First-principles data

Compound; Case; Theory; Remark; ¹⁷O QCC (C_Q) [MHz]
low-density non-crystalline InGaZnO4 (mass density 4.75 g/cm³); O atom (bonded to 1 Ga and 2 Zn at 1.77 to 1.90 Å), defect-free, quenched sample 3; LAK on r²SCAN geometries; "such values missed their lab check; a learned potential made the glass"; 4.33